First-principles data

## Lu2Ga2SiGe3O14 (C2/m)
HSE06 hybrid DFT results
remark: doubtful: it includes the strain energy of another functional's geometry
mixing enthalpy with respect to R-3m Lu4SiGe3O14 and R-3m Ga4SiGe3O14: -6.907 meV per atom